Computed values

Formula & Space group & System & Functional & Mean atomic volume [Å³/atom] \\
\hline
Bi3 In4 Sb1 & Amm2 & -0.8% [010] uniaxial strain & PBEsol & 28.8 \\